| compound | symmetry | case | method | remark | calculated band gap [eV] |
|---|---|---|---|---|---|
| LiMgCl2Br | P21/m | (001) surface, 9.0 Å film | HISS+SOC | - | 6.35 |
| ordered K2Mg0.5Cd0.5Sn | P-6m2 | (11-20) surface, 5.2 Å film | HSE06 | - | 0.65 |
| CsAlTe2 | I4/mcm | (100) surface, 13.4 Å film | HSE06 | - | 2.98 |
| Zr2NbTe6 | C2/m | - | LDA | - | 0.00 |
| NiGeO3 | R-3 | (11-20) surface, 7.4 Å film | HSE03 | - | 3.28 |
| ScPd3Au3 | R-3 | (10-11) surface, 11.8 Å film | HSE06 | - | 0.00 |
| SrMn2F6 | C2/m | (010) surface, 6.1 Å film | HSEsol | not the ground state | 4.41 |
| AgCd2AlS4 | I-42m | (100) surface, 8.6 Å film | HSE03 | - | 2.12 |